Calculated properties

## Y3Mg3Rh2Au (space group P-62m)
r²SCAN results
R at λ = 450 nm: 59 %
R at λ = 550 nm: 61 %
R at λ = 633 nm: 56 %
R at λ = 650 nm: 54 %

## YScZn (space group Pnma)
r²SCAN results
R at λ = 450 nm: 50 %
R at λ = 550 nm: 50 %
R at λ = 633 nm: 52 %
R at λ = 650 nm: 53 %